Calculated properties

Formula & Space group & Functional & Result \\
\hline
Ga$_{2}$Pd$_{5}$Fe & No. 55 & r2SCAN+SOC & magnetocrystalline anisotropy constant 0.056 MJ/m³; magnetocrystalline anisotropy energy 0.040 meV per magnetic atom \\
Ni$_{3}$FeNb$_{2}$ & No. 194 & r2SCAN+SOC & magnetocrystalline anisotropy constant -0.40 MJ/m³; magnetocrystalline anisotropy energy -0.048 meV per magnetic atom \\
RuFeTaSc & No. 216 & r2SCAN+SOC & magnetocrystalline anisotropy constant 0.083 MJ/m³; magnetocrystalline anisotropy energy 0.031 meV per magnetic atom \\
PdCoV & No. 12 & r2SCAN+SOC & magnetocrystalline anisotropy constant 0.54 MJ/m³; magnetocrystalline anisotropy energy 0.13 meV per magnetic atom \\
Ir$_{6}$FeMo & No. 123 & r2SCAN+SOC & magnetocrystalline anisotropy constant 1.92 MJ/m³; magnetocrystalline anisotropy energy 1.4 meV per magnetic atom \\
CuNi$_{14}$Mn & No. 123 & r2SCAN+SOC & magnetocrystalline anisotropy constant -0.27 MJ/m³; magnetocrystalline anisotropy energy -0.019 meV per magnetic atom \\
Ni$_{4}$CoFe & No. 11 & r2SCAN+SOC & magnetocrystalline anisotropy constant 0.19 MJ/m³; magnetocrystalline anisotropy energy 0.012 meV per magnetic atom; μ₀H_K 0.34 T; magnetic hardness parameter κ 0.35; BH_max limit 279 kJ/m³ \\
MgNi3 & R-3m & r2SCAN+SOC & magnetocrystalline anisotropy constant 0.47 MJ/m³; magnetocrystalline anisotropy energy 0.049 meV per magnetic atom; μ₀H_K 4.3 T; magnetic hardness parameter κ 2.77; BH_max limit 15 kJ/m³ \\
TaMn$_{2}$Ge & No. 139 & r2SCAN+SOC & magnetocrystalline anisotropy constant 1.21 MJ/m³; magnetocrystalline anisotropy energy 0.23 meV per magnetic atom \\
RuMnGe & No. 189 & r2SCAN+SOC & magnetocrystalline anisotropy constant 1.60 MJ/m³; magnetocrystalline anisotropy energy 0.43 meV per magnetic atom; μ₀H_K 3.6 T; magnetic hardness parameter κ 1.26; BH_max limit 252 kJ/m³ \\
Mn3Cr3S8 & R-3m & r2SCAN+SOC & magnetocrystalline anisotropy constant 0.015 MJ/m³; magnetocrystalline anisotropy energy 0.0040 meV per magnetic atom; μ₀H_K 0.064 T; magnetic hardness parameter κ 0.23; BH_max limit 26 kJ/m³ \\
IrMn$_{3}$Sc$_{2}$ & No. 194 & r2SCAN+SOC & magnetocrystalline anisotropy constant 7.05 MJ/m³; magnetocrystalline anisotropy energy 1.4 meV per magnetic atom; μ₀H_K 61 T; magnetic hardness parameter κ 10.22; BH_max limit 17 kJ/m³ \\
LiPbCrO4 & Imma & r2SCAN+SOC & magnetocrystalline anisotropy constant 0.053 MJ/m³; magnetocrystalline anisotropy energy 0.028 meV per magnetic atom \\
FeLiAs & No. 129 & r2SCAN+SOC & magnetocrystalline anisotropy constant 0.21 MJ/m³; magnetocrystalline anisotropy energy 0.060 meV per magnetic atom \\
Sn$_{7}$Co$_{2}$La$_{3}$ & No. 65 & r2SCAN+SOC & magnetocrystalline anisotropy constant 0.065 MJ/m³; magnetocrystalline anisotropy energy 0.060 meV per magnetic atom \\
OsInBa$_{2}$O$_{6}$ & No. 225 & r2SCAN+SOC & magnetocrystalline anisotropy constant 1.18 MJ/m³; magnetocrystalline anisotropy energy 1.0 meV per magnetic atom \\
Ru$_{2}$Ba$_{3}$LiO$_{9}$ & No. 63 & r2SCAN+SOC & magnetocrystalline anisotropy constant 1.53 MJ/m³; magnetocrystalline anisotropy energy 0.98 meV per magnetic atom \\
CrAgGeS$_{3}$ & No. 63 & r2SCAN+SOC & magnetocrystalline anisotropy constant 0.076 MJ/m³; magnetocrystalline anisotropy energy 0.056 meV per magnetic atom \\
Nb2Co3Pt2 & C2/m & r2SCAN+SOC & magnetocrystalline anisotropy constant 0.55 MJ/m³; magnetocrystalline anisotropy energy 0.11 meV per magnetic atom; μ₀H_K 4.1 T; magnetic hardness parameter κ 2.47; BH_max limit 22 kJ/m³ \\
FePd9Bi2 & P4/mmm & r2SCAN+SOC & magnetocrystalline anisotropy constant -0.17 MJ/m³; magnetocrystalline anisotropy energy -0.21 meV per magnetic atom \\
Fe6GeSi & P4/mmm & r2SCAN+SOC & magnetocrystalline anisotropy constant 1.24 MJ/m³; magnetocrystalline anisotropy energy 0.12 meV per magnetic atom; μ₀H_K 1.7 T; magnetic hardness parameter κ 0.69; BH_max limit 641 kJ/m³ \\
TaCrBa$_{2}$O$_{6}$ & No. 225 & r2SCAN+SOC & magnetocrystalline anisotropy constant -0.029 MJ/m³; magnetocrystalline anisotropy energy -0.024 meV per magnetic atom \\
MnN$_{4}$H$_{10}$S$_{2}$O$_{8}$ & No. 2 & r2SCAN+SOC & magnetocrystalline anisotropy constant 0.021 MJ/m³; magnetocrystalline anisotropy energy 0.028 meV per magnetic atom \\
AlCr$_{2}$B$_{2}$ & No. 127 & r2SCAN+SOC & magnetocrystalline anisotropy constant 0.23 MJ/m³; magnetocrystalline anisotropy energy 0.033 meV per magnetic atom \\
IrFeCa & No. 74 & r2SCAN+SOC & magnetocrystalline anisotropy constant 1.22 MJ/m³; magnetocrystalline anisotropy energy 0.40 meV per magnetic atom \\
Ni$_{2}$CoFe$_{3}$ & No. 65 & r2SCAN+SOC & magnetocrystalline anisotropy constant 0.72 MJ/m³; magnetocrystalline anisotropy energy 0.051 meV per magnetic atom; μ₀H_K 0.88 T; magnetic hardness parameter κ 0.46; BH_max limit 830 kJ/m³ \\
IrCrF$_{6}$ & No. 148 & r2SCAN+SOC & magnetocrystalline anisotropy constant 0.40 MJ/m³; magnetocrystalline anisotropy energy 0.24 meV per magnetic atom; μ₀H_K 2.7 T; magnetic hardness parameter κ 1.92; BH_max limit 27 kJ/m³ \\
CoTiZr & No. 74 & r2SCAN+SOC & magnetocrystalline anisotropy constant 0.011 MJ/m³; magnetocrystalline anisotropy energy 0.0033 meV per magnetic atom \\
MnV$_{15}$ & No. 65 & r2SCAN+SOC & magnetocrystalline anisotropy constant 0.017 MJ/m³; magnetocrystalline anisotropy energy 0.0044 meV per magnetic atom \\
LaCo2SbAs & P4/nmm & r2SCAN+SOC & magnetocrystalline anisotropy constant 0.30 MJ/m³; magnetocrystalline anisotropy energy 0.17 meV per magnetic atom \\
La2Co3 & Immm & r2SCAN+SOC & magnetocrystalline anisotropy constant 0.26 MJ/m³; magnetocrystalline anisotropy energy 0.055 meV per magnetic atom \\
MoPt2-type Ni$_{2}$Cr & - & r2SCAN+SOC & magnetocrystalline anisotropy constant 0.055 MJ/m³; magnetocrystalline anisotropy energy 0.011 meV per magnetic atom \\